{"compound": "Hf2NbC2", "space_group": "C2/c", "system": "single magnesium impurity atom", "method": "r2SCAN", "enthalpy of solution of Mg substituting for C [eV]": 5.60, "enthalpy of solution of Mg substituting for C at the solubility limit [eV]": 5.60, "change in supercell volume on replacing one carbon atom with magnesium [Å^3]": 11.9}